rev-vdW-DF2 run on C₂H₅ adlayer on the Al/Cu-terminated (101) surface of θ-CuAl₂, 1.41 nm² surface supercell (remark: not checked against measurements) finished: average formation energy per adsorbate with respect to CH₄ and H₂ gases, 0.7 adsorbates/nm² = 0.95 eV, average formation energy per adsorbate with respect to CH₄ and H₂ gases, 2.1 adsorbates/nm² = 0.94 eV, average formation energy per adsorbate with respect to CH₄ and H₂ gases, 3.6 adsorbates/nm² = 0.95 eV, average formation energy per adsorbate with respect to CH₄ and H₂ gases, 4.3 adsorbates/nm² = 0.96 eV, average formation energy per adsorbate with respect to CH₄ and H₂ gases, 5.0 adsorbates/nm² = 1.03 eV, average formation energy per adsorbate with respect to CH₄ and H₂ gases, 6.4 adsorbates/nm² = 1.15 eV